DFT results

Task: estimate the MGGAC result for RbHg<sub>2</sub>ScTe<sub>4</sub> (space group I222).
Answer: conduction-band effective mass 0.70 m_0

Q: What does LAK give for RbFeF6 (space group R-3m) (remark: doubtful)?
A: The conduction-band effective mass is 5.92 m_0.

Task: estimate the HSE06 result for CdPb<sub>4</sub>Se<sub>5</sub> (space group I4/mmm) (+2% biaxial strain in the (110) plane).
Answer: conduction-band effective mass 0.23 m_0

Q: What does r²SCAN give for Ga2Al2PAs3 (space group P3m1)?
A: The conduction-band effective mass is 0.33 m_0.

Task: estimate the SCAN result for Li<sub>2</sub>TlAsS<sub>4</sub> (space group I-42m) (+1.5% biaxial strain in the (100) plane).
Answer: conduction-band effective mass 0.84 m_0

Q: What does LDA give for Ba2SrPbS4 (space group P2/m) (remark: doubtful)?
A: The conduction-band effective mass is 0.47 m_0.

Task: estimate the LMBJ result for GaAlSe<sub>3</sub> (space group Cmc2<sub>1</sub>).
Answer: conduction-band effective mass 0.46 m_0

Task: estimate the r²SCAN result for Y<sub>3</sub>AlO<sub>6</sub> (space group R3).
Answer: conduction-band effective mass 0.62 m_0

Task: estimate the r²SCAN result for Ga<sub>2</sub>TeSe<sub>2</sub> (space group P1) (+2.4% biaxial strain in the (001) plane, other dimensions held).
Answer: conduction-band effective mass 0.19 m_0

Task: estimate the PBEsol result for MgZn<sub>4</sub>SSe<sub>4</sub> (space group R3m) (+0.75% biaxial strain in the (10-10) plane).
Answer: conduction-band effective mass 0.12 m_0

Q: What does PBEsol give for BaSr2CdTe4 (space group P2/m)?
A: The conduction-band effective mass is 0.11 m_0.

Task: estimate the PBEsol result for Cd<sub>2</sub>Zn<sub>2</sub>SSe<sub>3</sub> (space group R3m).
Answer: conduction-band effective mass 0.08 m_0

Task: estimate the r²SCAN+D3(BJ) result for C<sub>8</sub>H<sub>4</sub>N<sub>2</sub>S<sub>2</sub> (space group P2<sub>1</sub>/c) (remark: doubtful).
Answer: conduction-band effective mass 3.68 m_0

Q: What does mTASK give for C6H12N2S4 (space group P-1) (at 2 GPa)?
A: The conduction-band effective mass is 0.57 m_0.

Q: What does LMBJ give for Na<sub>2</sub>ZnSnSe<sub>4</sub> (space group I-42m) (at 1 GPa) (remark: doubtful)?
A: The conduction-band effective mass is 0.60 m_0.

Task: estimate the HSE06+D3(BJ) result for aluminium oxybromide (space group Pmmn).
Answer: conduction-band effective mass 0.31 m_0